Be₃₁ZnC₁₆ in #217; DFT-HSE06; theoretical band gap Eg: 1.94 eV
NaTi₂N₃ in #164, hydrogen interstitial (Hᵢ); DFT-r2SCAN; excess volume of the cell with one added H atom over the pristine cell: 2.0 Å3; difference in total cell magnetic moment (with minus without one interstitial H atom): 0.00 Bohr magnetons
LaZnAsTe in #156; a fit to the RPA's screening (on r²SCAN's bands); screening wavenumber: 1.21 Å⁻¹
Ni₃Pt₃GeSi₂ in #189; DFT-r2SCAN; cell volume per atom: 12.9 Å3/atom
Tm2(CN2)3 in R-3c; DFT-HSE06 (remark: 4f levels left out); theoretical band gap Eg: 5.40 eV
AlP in #61; r²SCAN+rVV10; cell volume per atom: 20.8 Å3/atom
Zr₄Fe₇Si in #58; DFT-r2SCAN; net magnetic moment μ: 1.02 μB per atom
AlCrO₃ in #148; DFT-r2SCAN; shear modulus G: 140 GPa; modulus of elasticity: 353 GPa
Gd₃TiO₅N in #36; DFT-HSE06; theoretical band gap Eg: 4.34 eV
Al₄Ge₃Sb₄SiO₂₄ in #25; r²SCAN+rVV10; cell volume per atom: 9.7 Å3/atom
Pd₂Hg₂Al in #65; DFT-r2SCAN; net magnetic moment μ: 0.00 μB per atom
KLiCa₂Mn₂V₄(PO₄)₆ in #1; r²SCAN+U; heat of formation: -2.63 eV atom⁻¹